Computed values

Within r²SCAN, a GdMnNi2Cu2(100) slab (space group No. 65) is found to have a surface energy per unit area of 1.72 J m⁻². Within r²SCAN, the (112) surface of SrAuAl4 (space group Cmcm) is found to have a surface energy per unit area of 0.89 J m⁻². The (10-11) surface of Ta2MoC3 (space group P63/mmc) was studied in r²SCAN, where its surface energy per unit area equals 2.60 J m⁻². a Co7ZnB4(011) slab (space group No. 38) was studied in r²SCAN, where its surface energy per unit area equals 2.33 J m⁻². a Nb3W(112) slab (space group No. 51) was studied in r²SCAN, where its surface energy per unit area equals 2.49 J m⁻². Within r²SCAN, a ZnSc8Ti9N18(2-1-14) slab (space group No. 162) is found to have a surface energy per unit area of 1.38 J m⁻². Within r²SCAN, the (100) surface of BeInGaSnAs4 (space group I-4) is found to have a surface energy per unit area of 0.87 J m⁻². Within r²SCAN, a Sn16O31(100) slab (space group No. 42) is found to have a surface energy per unit area of 1.30 J m⁻². a Sn4O7F(013) slab (space group No. 44) was studied in r²SCAN, where its surface energy per unit area equals 0.69 J m⁻². a CdZnI4(110) slab (space group No. 110) was studied in r2SCAN+rVV10 (remark: perhaps lowered by a distortion), where its surface energy per unit area equals 0.25 J m⁻². a loellingite iron diarsenide(001) slab (NSP calculation) was studied in r²SCAN, where its surface energy per unit area equals 1.58 J m⁻². a LiCu2Sn(110) slab (space group No. 225) was studied in r²SCAN, where its surface energy per unit area equals 0.79 J m⁻².